* TlMnBr3 (Cmcm): r2SCAN+U+rVV10 magnetization M 0.00 μ_B/atom
* RuBeGe (I4mm): DFT-r2SCAN magnetization M 0.00 μ_B/atom
* Tm2HfN3 (Immm): DFT-r2SCAN (remark: 4f moments left out) magnetization M 0.00 μ_B/atom
* In2SnSe3 (P3m1): DFT-r2SCAN magnetization M 0.00 μ_B/atom
* MgIrH2 (P4/mmm): DFT-PBEsol magnetization M 0.00 μ_B/atom
* AgGeTe3 (R3m): r2SCAN+D4 magnetization M 0.00 μ_B/atom
* WMo2Se2S4 (Cmcm): HSE06+D3 magnetization M 0.00 μ_B/atom
* PbCu2Ge2O7 (Cmcm): r2SCAN+U magnetization M 0.00 μ_B/atom
* Lu2Zr3O9 (P-1): DFT-r2SCAN magnetization M 0.00 μ_B/atom
* Nd2Zn5Ge3 (Amm2): DFT-r2SCAN (remark: 4f moments left out) magnetization M 0.00 μ_B/atom
* VBO4 (I41/amd): DFT-r2SCAN magnetization M 0.00 μ_B/atom
* KSbS2 (C2/c): DFT-r2SCAN magnetization M 0.00 μ_B/atom
* MnGeO4 (Pmn2_1): DFT-r2SCAN magnetization M 0.00 μ_B/atom
* TlBa3N3 (P6_3/m): DFT-r2SCAN magnetization M 0.00 μ_B/atom
* SrPtAg4 (P-6m2): DFT-PBEsol magnetization M 0.00 μ_B/atom
* Tl2CoMnO6 (P2_1/c): r2SCAN+U magnetization M 0.60 μ_B/atom
* MgZr4C4O (I4/m): DFT-r2SCAN magnetization M 0.00 μ_B/atom
* Ca2Tm5S8 (I4/mmm): DFT-r2SCAN (remark: 4f moments left out) magnetization M 0.00 μ_B/atom
* IrZnIn2 (P4_2/mnm): DFT-r2SCAN magnetization M 0.00 μ_B/atom
* ordered Mg0.25Hg0.25Zn0.5Se (I-42m): r2SCAN+rVV10 magnetization M 0.00 μ_B/atom
* Gd3Au5O12 (P-1): DFT-HSE06 (remark: the magnetic order is undecided) magnetization M 0.00 μ_B/atom
* Pd3Pt5Se8 (Pm): DFT-HSE06 magnetization M 0.00 μ_B/atom
* GeBPN4 (I212121): DFT-r2SCAN magnetization M 0.00 μ_B/atom
* Hg2Mo2O7 (P-1): DFT-PBEsol magnetization M 0.00 μ_B/atom
* Nb3Tc2Ru2Zn2 (I4/mmm): DFT-PBEsol magnetization M 0.00 μ_B/atom
* TiV3O (P4mm): DFT-r2SCAN magnetization M 0.00 μ_B/atom
* Sr5Cu2O8 (P4/mnc): r2SCANh magnetization M 0.00 μ_B/atom
* Hf2B2C (R-3m): DFT-r2SCAN magnetization M 0.00 μ_B/atom
* PdSe5 (R-3): DFT-HSE06 magnetization M 0.00 μ_B/atom
* rock-salt ScP (Fm-3m): DFT-r2SCAN magnetization M 0.00 μ_B/atom
* TlPaO3 (Pm-3m): r2SCANh magnetization M 0.00 μ_B/atom
* ZrTiO4 (I41/a): r2SCAN+rVV10 magnetization M 0.00 μ_B/atom